Task: estimate the r²SCAN + spin-orbit coupling result for holes in HgCd3O4 in Pmn21 (remark: The undoped crystal's own electrons and holes change the coefficient by 10 μV/K or more up to 10²⁰ per cm³ at 300 K, up to 10²⁰ at 600 K and up to 10²¹ at 900 K, and the second set's often at heavier doping and lower temperature too. Those values, of which some even have their sign reversed, hang on the gap, and on giving electrons and holes the same relaxation time. r2SCAN usually makes a gap too narrow. HSE06 gives these bands a gap of 0.56 eV).
Answer: maximum PF/τ at 300 K 9.6 ×10¹⁰ W/(m K² s), maximum PF/τ at 600 K 25 ×10¹⁰ W/(m K² s) and maximum PF/τ at 900 K 32 ×10¹⁰ W/(m K² s)